Calculated properties

- trigonal B2Cl8Mg (#164): PBEsol+D3 E_form -1.2 eV/atom
- monoclinic ordered Sc0.25Al0.75N (#6): PET-OMat-S (machine-learned potential) E_form -1.5 eV/atom
- rhombohedral ErNbO2 (#166): SevenNet-l3i5 (machine-learned potential) E_form -2.1 eV/atom
- rhombohedral ordered Sc0.5Al0.5N (#166): WC E_form -1.6 eV/atom
- PtNiTe2 (P-3m1): LDA (remark: doubtful: it includes the strain energy of another functional's geometry) E_form -0.2 eV/atom
- CoNi3B2 (Fmm2): MACE-MPA-0 (machine-learned potential) E_form -0.3 eV/atom
- tetragonal ordered LiCaAs0.5Sb0.5 (#99): r2SCAN (remark: doubtful: it includes the strain energy of another functional's geometry) E_form -0.9 eV/atom
- orthorhombic AgNiV (#44): PBEsol E_form 0.1 eV/atom
- tetragonal Ba3P2SZn (#123): MACE-MPA-0 (machine-learned potential) E_form -1.2 eV/atom
- LaYNb2O8 (C2): PBEsol (remark: doubtful: it includes the strain energy of another functional's geometry) E_form -3.2 eV/atom
- orthorhombic Al8Ir3Ti (#65): PBE E_form -0.4 eV/atom
- rhombohedral O6Sc2TiY (#155): r2SCAN E_form -3.5 eV/atom